| crystal | case | theory | remark | result |
|---|---|---|---|---|
| substitutional Zr on the Si site at the Si-terminated CoSi$_2$(111)/Ta-terminated WC-type TaN(0001) coincidence interface | solute substitution for Si at a distance of 2.5 Å from the interface plane, one solute per 0.86 nm², 7:12 surface-cell coincidence, 10.9° rotation, strain on TaN -2.2% and -2.2% | r2SCAN | not checked against measurements; an idealized interface, with no sites tried inside the TaN | segregation energy from a substitutional site in bulk CoSi2 (negative if bound) -0.24 eV |
| Al_Co at the Si-terminated CoSi$_2$(111)/Si-terminated 3C-SiC(111) coincidence interface | area per solute 1.10 nm², supercell with 9:13 surface cells, rotation angle 13.9°, in-plane strains in SiC of 1.5% and 1.5% | RPBE | not checked against measurements; an idealized interface, with no sites tried inside the SiC | segregation energy from a substitutional site in bulk CoSi2 (negative if bound) (most stable site) -0.87 eV |
| CoSi$_2$ (fluorite, C1), Σ11 (113)[1-10] symmetric tilt GB, Cl on Si site | solute coverage of one atom per 0.94 nm² | PBEsol | not checked against measurements | segregation energy from a substitutional site in bulk CoSi2 (negative if bound) (most stable site) -0.81 eV |
| CoSi$_2$(111) (Si-terminated)/β-Si$_3$N$_4$(0001) CSL interface with Zn in place of Co | substituting on the most open Co site, one solute atom per 0.49 nm², matched at 4:1 surface cells, rotated by 0°, Si$_3$N$_4$ strained by -1.2% and -1.2% | r2SCAN | not checked against measurements; an idealized interface, with no sites tried inside the Si3N4; depends on the coverage, as the cell is narrow | segregation energy from a substitutional site in bulk CoSi2 (negative if bound) -0.87 eV |
| Mn replacing Co at the coincident-site interface formed by Si-terminated CoSi$_2$(111) and Ru(0001) | 1 solute per 0.86 nm², 7:13 surface unit cell match, twist angle 5.2°, Ru strain 2% and 2% | RPBE | not checked against measurements; an idealized interface, with no sites tried inside the Ru | segregation energy from a substitutional site in bulk CoSi2 (negative if bound) (most stable site) -0.84 eV |